First-principles data

MoBr4 adsorbed on (112)-oriented, Si-terminated tetragonal MoSi2 after prior adsorption of 7.3 H atoms/nm², 1.24 nm² cell; RPBE//rev-vdW-DF2 (remark: the same calculation in rev-vdW-DF2 missed its lab check on clean surfaces; the surface itself rearranges; the layer rearranges into a higher form than its reference, and a lower one may exist); adsorption energy E_ads (negative = bound) 0.06 eV
Al3Li in #221, complex of N at an interstitial site and a Li vacancy; LAK + defect scattering theory (remark: not checked against measurements); dilute-limit defect resistivity per at.% 10.1 μΩ cm per at.%
one-electron, one-H⁺ reduction of [WOF2(OH)(H2O)2] to [WF2(OH)2(H2O)2] in aqueous solution; PBE0-D3(BJ)/SMD//B3LYP-D4 with no outer waters (remark: the same calculation in ωB97M-V/SMD missed its lab check; the method's mean absolute error on like measurements is 0.38 V); standard-state reduction potential referenced to SHE -0.78 V
o-hafnium(IV) oxide in #29, complex of Mg on the Hf site and an O vacancy, charge +1, spin 1/2, on the O site with 3 Hf at a mean 2.10 Å, about C1 symmetry, nucleus: Hf with 7 O at 2.04 to 2.24 Å, 2.24 Å from the atom with the most spin; PBEsol on HSE06 geometries (remark: this charge is never the stable one; the electron may be partly the host's own; the isotropic part lacks core polarization); ¹⁷⁷Hf Fermi contact hyperfine interaction -12.8 MHz; ¹⁷⁷Hf anisotropic hyperfine parameter b (A∥ = a + 2b) -0.42 MHz
amorphous indium-gallium oxide (1:5 In:Ga), O atom (bonded to 1 In and 2 Ga; 3.15 Å from the defect) at an O vacancy (charge +2; the missing O was bonded to 1 In and 2 Ga; nearest metals Ga at 2.1 Å, In at 2.3 Å, Ga at 3.1 Å, Ga at 3.5 Å and In at 3.6 Å); LAK on r2SCAN geometries (remark: such values missed their lab check; a learned potential made the glass; the sign means little, as η is near 1); C_Q(¹⁷O) -5.20 MHz
amorphous indium zinc oxide (1:1 In:Zn) with one O replaced by F, at an O site originally bonded to Zn at 1.93 Å, Zn at 1.95 Å, In at 2.05 Å, Zn at 2.18 Å; HISS (remark: a learned potential made the glass; not checked against measurements; one site in one model); Fermi level, counted upwards from the conduction band minimum, at which the ion takes two electrons and parts into a neutral O vacancy and a distant ion (charge +1) 0.15 eV
A-type lanthanum sesquioxide, Pd at an interstitial site; DD-RSH-CAM (remark: a lower state may be missing; less sure for a partly filled d or f shell; r2SCAN misplaces the host's 4f levels; the host's gap may be too wide; this method missed its lab check); (0/2-) thermodynamic transition level above the valence band edge 4.85 eV; (0/2-) thermodynamic transition level below the conduction band edge 1.38 eV
gaseous Sn(CH2Ph)Cl3, name: (benzyl)trichlorotin; binary-encounter-Bethe (BEB) theory on G0W0 levels//ωB97X-D3(BJ) (remark: not checked against measurements); electron-impact total ionization cross section (TICS) at 10 eV 0.230 Å²; electron-impact total ionization cross section (TICS) at 12 eV 1.02 Å²; electron-impact total ionization cross section (TICS) at 15 eV 4.65 Å²; electron-impact total ionization cross section (TICS) at 20 eV 11.7 Å²; electron-impact total ionization cross section (TICS) at 30 eV 21.4 Å²; electron-impact total ionization cross section (TICS) at 50 eV 28.9 Å²
tetragonal perovskite barium metatitanate, Rh on the Ba site, with the pure elements as reservoirs; hybrid DFT (HSE06) (remark: the perfect host is probably unstable at 0 K; a hybrid suits this metal reservoir poorly; not checked against measurements); defect formation energy at mid-gap 6.47 eV; defect charge state q (EF at midgap) 1 e; E_f(q = +3, EF = E_VBM) 3.81 eV; E_f(q = +2, EF = E_VBM) 4.10 eV; E_f(q = +1, EF = E_VBM) 4.80 eV; E_f(q = 0, EF = E_VBM) 6.66 eV
Mo in place of one Si atom 4.6 Å below the Si/Ti-terminated C54-TiSi2(131) surface, axes a < b < c; RPBE on rescaled rev-vdW-DF2 geometries (remark: the same calculation in rev-vdW-DF2 missed its lab check on pure metals); energy to replace one silicon atom with molybdenum using the elemental solids as reservoirs 1.64 eV
adsorbate-free GaN(10-10), ordered monolayer of the phosphonic acid C8H19O3P (R-PO(OH)2 → RPO3H* + H*, R = octyl, H* on a surface anion), 3.04 molecules per nm², 1 per cell; optB88-vdW on rev-vdW-DF2 geometries (remark: this kind of calculation missed its lab check; such changes were mostly too negative; protons moved, so the layer isn't quite the equation's product); Φ_coated − Φ_uncoated (step in E_vac at zero band bending) 0.50 eV
gas-phase ligand exchange Ni(acac)2 + SiH3N(CH3)2 → Ni(N(CH3)2)(acac) + SiH3OC(CH3)(CHC(CH3)(O)), acac: acetylacetonate; ωB97X-D3(BJ); d(Si–N) of the reacting bond in the second reactant 1.72 angstrom; Si–N Mayer bond order in the second reactant (reacting bond) 1.11; Hirshfeld partial charge on the Si atom of the second reactant 0.34 e